{"compound": "SnAuHf", "space_group": "F-43m", "method": "PET-OMat-S (machine-learned potential)", "E_form [eV per atom]": -0.26}
{"compound": "InHg2AgSeS3", "space_group": "Cm", "method": "r2SCAN+SOC", "volume [Å³ per atom]": 26.0}
{"compound": "MoNbN", "space_group": "Pmn2_1", "method": "PBEsol", "electron-phonon resistivity at 300 K [micro-ohm cm]": 34.5}
{"compound": "Bi2LiLa", "space_group": "P4/nmm", "method": "PET-OMat-S (machine-learned potential)", "remark": "without LO-TO splitting", "top zone-centre optical mode [1/cm]": 333}
{"compound": "Mg3Au2In", "space_group": "P4/mmm", "method": "MACE-MPA-0 (machine-learned potential)", "volume [Å³ per atom]": 19.7}
{"compound": "Mo2LaC2", "space_group": "I4/mmm", "method": "r2SCAN", "remark": "doubtful", "highest zone-center phonon frequency of the computed cell [1/cm]": 548.2}
{"compound": "Li4Se3S", "space_group": "P3m1", "method": "GLLB-SC", "calculated energy band gap [eV]": 1.12}
{"compound": "Sc2ZrAg3", "space_group": "P4/mmm", "system": "on the lattice of Sc2ZrPd3", "method": "r2SCAN", "density of electronic states g(E) within roughly 0.2 eV on either side of the Fermi level [states/eV per atom]": 0.879, "direction-averaged Drude plasma frequency [eV]": 4.884, "ab-plane unscreened plasma frequency [eV]": 5.119, "intraband plasma frequency ωp (E ∥ c) [eV]": 4.378, "bulk resistivity × MFP, directional mean [10⁻¹⁶ Ω m²]": 9.203, "ab-plane ρ × λ [10⁻¹⁶ Ω m²]": 8.360}
{"compound": "Al2GaInSb2As2", "space_group": "Cm", "system": "+3.6% axial strain along [010] at fixed cross-section", "method": "HSE06", "remark": "without LO-TO splitting", "top zone-centre optical mode [1/cm]": 332}
{"compound": "BiAgBa", "space_group": "P6_3/mmc", "method": "HISS", "calculated Eg^dir [eV]": 0.173}
{"compound": "Zn3BeSeS3", "space_group": "Pmm2", "method": "r2SCAN+D3(BJ)", "E_form [eV per atom]": -1.01}
{"compound": "HfMo2PtS8", "space_group": "C2/m", "method": "SevenNet-0 (machine-learned potential)", "E_form [eV per atom]": -0.74}
{"compound": "CdMg6O7", "space_group": "R-3m", "method": "PBEsol", "remark": "without LO-TO splitting", "top zone-centre optical mode [1/cm]": 664}
{"compound": "CuNa4KO2Se", "space_group": "P4/mmm", "method": "PBEsol", "conduction-band effective mass [m_0]": 0.56}
{"compound": "Ge7Si3C4", "space_group": "R3m", "method": "LDA", "remark": "doubtful: it includes the strain energy of another functional's geometry", "E_form [eV per atom]": 0.53}
{"compound": "Zn2Au3Sr", "space_group": "P6/mmm", "method": "r2SCAN", "out-of-plane (c-axis) ρλ product [10⁻¹⁶ Ω m²]": 7.293}
{"compound": "Cd2Ba4Sb3P", "space_group": "Cm", "system": "using the Ba4Zn2Sb3P cell parameters", "method": "AM05", "calculated energy band gap [eV]": 0.52}
{"compound": "RbScC2S5O", "space_group": "P1", "method": "PBEsol", "polycrystalline transverse sound velocity [km/s]": 1.702, "Debye temperature derived from elastic moduli [K]": 204.2}
{"compound": "LuScO4", "space_group": "Cm", "method": "HSE06", "calculated energy band gap [eV]": 5.51}
{"compound": "AsP3", "space_group": "P-3m1", "method": "HSE06+D3(BJ)", "remark": "doubtful: it relaxed to a cell whose proportions differ from the given one's by over 8%", "E_form [eV per atom]": 0.08}
{"compound": "AgPt2Ta", "space_group": "I4/mmm", "method": "r2SCAN", "remark": "without LO-TO splitting", "top zone-centre optical mode [1/cm]": 188}
{"compound": "La3Y3MgIn2Al3", "space_group": "Imm2", "method": "optB88-vdW", "remark": "doubtful: it includes the strain energy of another functional's geometry", "mixing energy relative to LaYInAl and LaYMgAl in the F-43m structure [meV/atom]": -3.587}
{"compound": "GaIn5Se6", "space_group": "Cm", "method": "LDA", "E_form [eV per atom]": -0.48}
{"compound": "Mg2CaTe3", "space_group": "C2/m", "method": "WC", "calculated energy band gap [eV]": 1.10}
{"compound": "InAl2Co4Ge", "space_group": "Pmmm", "method": "HSEsol", "remark": "doubtful", "volume [Å³ per atom]": 12.2}
{"compound": "InScGd2O", "space_group": "P4/mmm", "method": "SevenNet-l3i5 (machine-learned potential)", "remark": "not the ground state", "lowest Γ-point phonon frequency excluding acoustic modes (imaginary reported as negative) [1/cm]": 33.20}
{"compound": "Cs2Rb2AuI2Br", "space_group": "Cmmm", "method": "PBEsol", "E_form [eV per atom]": -1.31}
{"compound": "cesium iodate", "space_group": "R3m", "system": "using the RbIO3 cell parameters", "method": "LDA", "remark": "without LO-TO splitting", "top zone-centre optical mode [1/cm]": 612}
{"compound": "AuPd2V", "space_group": "P4/mmm", "method": "RPA@r2SCAN", "E_form [eV per atom]": -0.23}
{"compound": "B2PSb", "space_group": "P-4m2", "method": "PBEsol", "cell parameter a [angstrom]": 3.426, "cell length c [angstrom]": 4.906, "D_calc [g/cc]": 5.026, "nearest-neighbor distance averaged over all atoms [angstrom]": 2.063, "shortest Sb nearest-neighbour distance [angstrom]": 2.208, "maximum first-shell bond length around antimony [angstrom]": 2.208}
{"compound": "Ga4AsP2Sb", "space_group": "I-4", "method": "PET-OMat-S (machine-learned potential)", "longitudinal wave velocity of the polycrystalline aggregate [km/s]": 4.954, "polycrystalline transverse sound velocity [km/s]": 2.948, "Debye temperature derived from elastic moduli [K]": 338.6}
{"compound": "InCu2Pt", "space_group": "P4/mmm", "method": "SCAN", "E_form [eV per atom]": -0.25}